Ac₄Al₃CrO₁₂ (space group P4/mmm) | r²SCAN | E 324 GPa